diamond cubic Si, Si(i)-B(Si) pair, charge 0, spin 1/2, about Cs symmetry, nucleus: B with 4 Si at 1.98 to 2.14 Å, part of the defect and with the most spin by r2SCAN on HSE06 geometries (remark: this charge is never the stable one) -> ¹¹B nuclear quadrupole coupling eQV_zz/h -1.22 MHz, net spin within the atom's Voronoi cell 0.358 electrons
wurtzite AlN, v(Al)-B(Al) pair, charge 0, spin 3/2, about C1 symmetry, nucleus: B with 4 N at 1.59 to 1.67 Å, part of the defect, 1.59 Å from the atom with the most spin by HSE06 -> ¹¹B nuclear quadrupole coupling eQV_zz/h -0.33 MHz, η 0.67, net spin within the atom's Voronoi cell -0.012 electrons, site-projected net spin of s character (PAW sphere) -0.005 electrons, net p-electron spin within the atom's projector augmented-wave sphere -0.014 electrons
zinc-blende BN, C(B) defect, charge 0, spin 1/2, about C3v symmetry, nucleus: B with 4 N at 1.49 to 1.58 Å, 2.82 Å from the atom with the most spin, mean of 3 alike by r2SCAN on HSE06 geometries (remark: this charge is never the stable one) -> ¹¹B nuclear quadrupole coupling eQV_zz/h -0.84 MHz, net spin within the atom's Voronoi cell 0.003 electrons
4H-SiC, B(i) defect, 4H polytype, charge 0, spin 1/2, about Cs symmetry, nucleus: B with 1 C at 1.39 Å and 2 Si at 1.87 to 1.90 Å, part of the defect, 1.39 Å from the atom with the most spin by HSE06 (remark: this charge is never the stable one) -> ¹¹B nuclear quadrupole coupling eQV_zz/h 5.46 MHz, η 0.33, net spin within the atom's Voronoi cell 0.070 electrons, site-projected net spin of s character (PAW sphere) -0.002 electrons, net p-electron spin within the atom's projector augmented-wave sphere 0.036 electrons